Simulation summary

formula, case, method, remark, "solute binding energy at the most stable site relative to a substitutional site in bulk Au, negative if bound [eV]"
Sn at the Σ5 (310)[001] symmetric tilt grain boundary in fcc Au, one solute atom per 0.54 nm², r2SCAN, this method missed its lab check, -0.59